First-principles data

Q: What does PBE0-D3(BJ)/SMD//B3LYP-D4 give for the aqueous-phase reaction SiH3-SiH3 + OH⁻ (Si–Si cleavage, Si cluster model) (associative pathway, 3 additional explicit waters, etchant concentration 1 mol/L) (remark: this method missed its lab check)?
A: The free energy of the product complex with respect to the isolated reactants at 25 °C is -54.1 kJ/mol.

Q: What does harmonic transition-state theory on optB88-vdW//rev-vdW-DF2 give for the reaction Me-amd* + O* → CH3NC(CH3)NCH2* + OH* on Ru(10-15) (Me-amd: N,N'-dimethylacetamidinate) (remark: the same calculation in rev-vdW-DF2 missed its lab check on barriers)?
A: The log10(k_f/s⁻¹) at 200 °C, per site at unit coverages is -4.4, the log10(k_f/s⁻¹) at 300 °C, per site at unit coverages is -1.5, the log10(k_f/s⁻¹) at 400 °C, per site at unit coverages is 0.5 and the log10 of the site-normalized backward rate constant in s⁻¹ at unit coverages, 300 °C is 0.4.

Q: What does ωB97M-V//r2SCAN+rVV10 give for the reaction CH3* + H* → CH4(g) (recombinative desorption) at two neighbouring atoms of a step's edge (Si-CH3 and Si-H) on otherwise H-covered 4H-SiC(000-1) with bilayer steps (2.62 nm² cell) (remark: not checked against measurements; a state with two lone dangling bonds may have a lower, spin-polarized form; a structure isn't fully relaxed; its electronic state is in doubt)?
A: The E_rxn to fully separated products is 3.28 eV, the reaction energy to the adsorbed products, before desorption is 3.10 eV and the energy of desorption of the gaseous product is 0.17 eV.

Q: What does ωB97X-D3(BJ) give for gaseous AlH2F (name: fluorodihydridoaluminium)?
A: The zero-point energy is 0.421 eV.

Q: What does transition-state theory on RPBE//r2SCAN+rVV10 give for the reaction SiH3CH3(g) → SiH2CH3* + H* (dissociative adsorption; SiH2CH3 goes to the Ge atom and H to the Si atom) at two neighbouring rebonded atoms at a step's foot (bare Si and bare Ge) on otherwise H-covered Si(001)-2×1 with rebonded SB steps (4.73 nm² cell) (remark: r2SCAN+rVV10 missed its lab check on barriers)?
A: The base-10 logarithm of the per-site rate (s⁻¹, per free site) of barrier crossing from the gas at 1 Torr and 400 °C is 1.3, the base-10 logarithm of the per-site rate (s⁻¹, per free site) of barrier crossing from the gas at 1 Torr and 600 °C is 1.5, the base-10 logarithm of the per-site rate (s⁻¹, per free site) of barrier crossing from the gas at 1 Torr and 800 °C is 1.7 and the base-10 logarithm of the per-site rate (s⁻¹, per free site) of barrier crossing from the gas at 1 Torr and 1000 °C is 1.8.

Q: What does r2SCAN ΔSCF on r2SCAN+rVV10 geometries give for an F atom (bonded to Zn and In of the surface) of reacted NF3 (split into NO (with O from the slab, on O), F (on In and Zn) and 2 × F (on Ga)) on bare amorphous InGaZnO4 (coverage 0.86 per nm²) (remark: its lab check passed, but had no case like this; one small patch, and a learned potential made the glass; other products may be lower)?
A: The F 1s core ionization energy (relative to the vacuum level of the surface with no adsorbate, calibrated using one experimental peak) is 690.88 eV.

Q: What does ωB97M-V/C-PCM//B3LYP-D4 give for the aqueous cleavage of the Si-N bond of SiF3-N(SiH3)2 (a cluster model of silicon nitride) by HF with H3PO4 (3 further explicit waters, etchant at 1 mol/L, its parts already together, associative path) (remark: this method missed its lab check)?
A: The Gibbs free energy of the reactant complex relative to the separated reactants at 25 °C is 40.0 kJ/mol, the Gibbs free energy of the first transition state (Si-F bond formation and H transfer) relative to the separated reactants at 25 °C is 41.9 kJ/mol, the free energy of intermediate 1 (adduct) at 25 °C with respect to the separated reactants is 21.6 kJ/mol, the ΔG‡ of TS2 (2 H transfers) measured from the separated reactants at 25 °C is 43.0 kJ/mol, the free energy of intermediate 2 (an adduct) with respect to the isolated reactants at 25 °C is 15.1 kJ/mol and the ΔG‡ for Si-O bond formation via TS3 measured from the separated reactants at 25 °C is 20.2 kJ/mol.

Task: estimate the B2GP-PLYP-D3(BJ)//ωB97X-D3(BJ) result for the gas-phase dissociative electron attachment e⁻ + BCl2(NEt2) → BCl2⁻ + NEt2 (remark: not checked against measurements).
Answer: 0 K thermochemical threshold energy 4.12 eV

Task: estimate the ωB97M-V/SMD//B3LYP-D4 with no outer waters result for the aqueous conversion of [Cd(C3H4N2)(OH)(H2O)4]⁺ (octahedral, singlet, ligand bound by 1 ring N, protonated at ring N) to [Cd(C3H4N2)(OH)(H2O)2]⁺ (tetrahedral, singlet, ligand bound by 1 ring N, protonated at ring N) (balanced by liquid water; ligand, in any protonation state: imidazole) (remark: not checked against measurements).
Answer: standard Gibbs energy change at 25 °C 0.9 kJ/mol

Q: What does r²SCAN give for a Ga atom (bonded to 4 O; to 5 O without the defect; 3.05 Å from the defect) at an O vacancy (charge +2; the missing O was bonded to 2 In and 1 Zn; nearest metals In at 2.1 Å, In at 2.4 Å, Zn at 2.7 Å, Ga at 3.1 Å and Zn at 3.4 Å) in amorphous 2:1:2 indium-gallium-zinc oxide (remark: such values missed their lab check; a learned potential made the glass)?
A: The ⁷¹Ga quadrupolar coupling constant C_Q is 12.9 MHz and the η_Q is 0.88.

Q: What does r²SCAN give for the O atom (of those within 4 Å) whose 1s level changes most at an O vacancy holding one H (charge +1) in amorphous In-Zn-O with In:Zn = 1:5 (remark: such values missed their lab check; a learned potential made the glass; some sites include a lasting rearrangement of the glass)?
A: The site-averaged magnitude of C_Q for ¹⁷O (6 sites) is 3.09 MHz, the lower end of the range of ¹⁷O C_Q magnitudes across 6 sites is 1.20 MHz, the greatest magnitude of C_Q = e²qQ/h for ¹⁷O among 6 sites is 5.03 MHz and the site-to-site variation in the absolute ¹⁷O quadrupole coupling constant C_Q (1σ, 6 sites) is 1.34 MHz.

Task: estimate the HSE06//r2SCAN+rVV10 result for the removal of one surface atom as SiF(g) on F/Si(100), coverage 6.8 F nm⁻², adsorbed on the clean p(2×2) buckled-dimer reconstruction (1.18 nm² supercell) (remark: not checked against measurements; an upper bound).
Answer: removal energy at the easiest site found, with any ligands taken from the surface 5.99 eV

Q: What does harmonic transition-state theory on RPBE//rev-vdW-DF2 give for the reaction cyclo[C(CH3)CH2CH2CH2CH2CH]* → cyclo[C(CH3)CH2CH2CH2CHCH]* + H* on Mo(110) (remark: the reactant is unbound in this method, so this means little)?
A: The log10 k_fwd (s⁻¹) at 200 °C is 12.0, the log10 k_fwd (s⁻¹) at 300 °C is 12.2 and the log10 k_fwd (s⁻¹) at 400 °C is 12.4.

Task: estimate the r²SCAN result for an interstitial O atom near the interface of Al2O3 with GaN(0001) (3.1 Å into the amorphous Al2O3 from interface 1, the Ga face, (0001), of GaN against Al2O3, bonded to 2 Al + 1 O at charge 0, bonded to 3 Al at charge -2, Fermi level at the VBM of GaN, against O2 molecules) (remark: one site in one model; not checked against measurements).
Answer: E_f (q = 0) 0.78 eV, E_f (q = -1) 1.22 eV and E_f (q = -2) 1.59 eV

Q: What does r2SCAN+rVV10//rev-vdW-DF2 give for the reaction H2* → 2 H* on Al/Ni-terminated NiAl(110) precovered with 12.8 Al per nm² (supercell area of 0.94 nm²) (remark: the same calculation in rev-vdW-DF2 missed its lab check on clean surfaces' barriers)?
A: The activation energy from the adsorbed reactant is 0.99 eV, the reverse barrier height, E_b,rev, from products at infinite separation on the surface is 1.24 eV, the transition-state energy relative to the gas-phase reactant is 0.95 eV and the E_TS(covered) − E_TS(clean), both relative to the gas phase is 0.97 eV.

Q: What does r²SCAN give for a substitutional nitrogen impurity (N_O) in an amorphous oxide of In and Ga in the atomic ratio 3:1 (charge +1, as N bonded to an O, with O bonded to In at 2.22 Å, In at 2.32 Å, and N bonded to Ga at 1.88 Å, In at 2.14 Å, In at 2.31 Å) (remark: a learned potential made the glass)?
A: The d(O–N) is 1.493 angstrom, the highest local vibrational mode frequency of the defect (harmonic, frozen host) is 817 cm^-1, the Bader charge q_Bader of that O is -0.86 e and the Bader charge q_Bader of that N is -0.89 e.

Q: What does ωB97M-V//ωB97X-D3(BJ) give for the gas-phase dissociative electron attachment e⁻ + WOCl4(NHMe2) → WCl4(NHMe2) + O⁻ (remark: not checked against measurements)?
A: The 0 K thermochemical threshold energy is 4.01 eV.

Task: estimate the ωB97X-D3(BJ) result for gaseous Mo(C2H4)(CO)2⁺ (doublet, cation of: dicarbonyl(ethylene)molybdenum) (remark: a ground state's spin is unsure).
Answer: Hirshfeld charge q(Mo) 0.76 e, q_Hirshfeld(C2H4) 0.12 e, Hirshfeld charge per carbonyl ligand 0.06 e, integrated spin density on the Mo atom (Hirshfeld partitioning) 0.85, Hirshfeld spin population on the ethylene ligand 0.03 and ρ_spin per CO ligand (Hirshfeld) 0.06

Task: estimate the HSE06 on r2SCAN geometries result for an O atom (bonded to 1 Ga and 2 Zn at 1.83 to 1.94 Å) in amorphous Ga-Zn-O with Ga:Zn = 1:5 (no defects, quench #1) (remark: such values missed their lab check; a learned potential made the glass).
Answer: C_Q (e²qQ/h) of ¹⁷O 5.46 MHz

Q: What does PBEsol ΔSCF on r2SCAN+rVV10 geometries give for a C atom (bonded to 2 H, C and S) of intact adsorbed EtSH on fluorinated monoclinic HfO2(-111), with 18.3 F per nm² (coverage 0.76 per nm²) (remark: its lab check passed, but had no case like this; the surface is metastable, as it has a lower form; a bond of the surface opens)?
A: The C 1s core ionization energy (relative to the vacuum level of the surface with no adsorbate, calibrated using one experimental peak) is 291.49 eV.

Task: estimate the transition-state theory on rev-vdW-DF2//r2SCAN+rVV10 result for the reaction Mg(C5H5)2(g) + H* → MgC5H5* + C5H6(g) (exchange with a surface group; the molecule's C atom bonds to the surface group's H atom, and the rest of the molecule stays on the surface) at a surface N atom on H-covered Al0.25Ga0.75N(000-1) surface (H on 3 of every 4 surface atoms, 1.04 nm² slab cell) (remark: not checked against measurements; crowded by its periodic images; one random arrangement of the alloy).
Answer: log10[k(700 °C)/s⁻¹], starting from an intermediate 6.1, log10[k(900 °C)/s⁻¹], starting from an intermediate 7.2 and log10[k(1100 °C)/s⁻¹], starting from an intermediate 8.0

Q: What does DD-RSH-CAM give for an Ag atom occupying a W lattice site (Ag_W) in 2H-WS2 (P63/mmc, #194) (remark: a lower state may be missing)?
A: The no-phonon line energy for hole trapping by the defect in charge state -2 is 1.19 eV, the d_FC (hole capture, initial charge state -2) is 0.03 eV, the luminescence band maximum for radiative capture of a hole by the defect with charge -2 is 1.16 eV and the FWHM at room temperature of the luminescence from hole capture by a centre of charge -2 is 0.10 eV.

Task: estimate the harmonic transition-state theory on RPBE//rev-vdW-DF2 result for the reaction BHCl* → BH* + Cl* on Cu(111).
Answer: log10 k_fwd (s⁻¹) at 200 °C 6.0, log10 k_fwd (s⁻¹) at 300 °C 7.2, log10 k_fwd (s⁻¹) at 400 °C 8.0 and log10 of the site-normalized backward rate constant in s⁻¹ at unit coverages, 300 °C 9.1

Q: What does ωB97X-D3(BJ) give for gas-phase ligand exchange between Ti(CH3)Cl3 and BH3 to form TiH(CH3)Cl2 and BH2Cl?
A: The ΔS_r(T = 298 K, P = 1 bar) is 31.6 J/(mol K) and the ZPE contribution to the enthalpy of reaction is -2.7 kJ/mol.